r²SCAN predicts that BaS (space group F-43m, No. 216) has a polycrystalline shear modulus in the Voigt-Reuss-Hill approximation of 3.64 GPa, a Young's modulus (Voigt–Reuss–Hill average) of 10.48 GPa, a c11 of 30.60 GPa, a c12 of 28.28 GPa, a c44 of 7.43 GPa and a Hill-averaged Poisson ratio of 0.440.